Simulation summary

fluorinated monoclinic HfO2(-111) surface (18.3 F/nm²), surface Hf atom (bonded to 4 F and 4 O; 2.2 Å below the adsorbate-free surface's top heavy atom) beside intact adsorbed acetic acid, at a coverage of 0.76/nm² / HSE06 ΔSCF on r2SCAN+rVV10 geometries (remark: its lab check passed, but had no case like this; the surface is metastable, as it has a lower form; a bond of the surface opens; less sure for a transition metal in a compound) / Hf 4f7/2 core-level shift with respect to the substrate line: 0.94 eV